Simulation summary

(101)-oriented alpha-cristobalite SiO2 with 4.9 Q3 Si-OH surface sites per nm², band of the umbrella of CH3 bonded to C (one mode per cell) at the reacting site before the step O-Hf(NEtMe)(OH)2* + H2O → O-Hf(OH)3* + HNEtMe (earlier: Hf(NEtMe)4 binds at O-H and loses NEtMe as HNEtMe, then H2O replaces the grafted group's NEtMe with OH, releasing HNEtMe (twice)), 1.6 nm² cell | r2SCAN+rVV10 (remark: such values missed their lab check in r2SCAN+rVV10) | harm. freq. 1386 cm⁻¹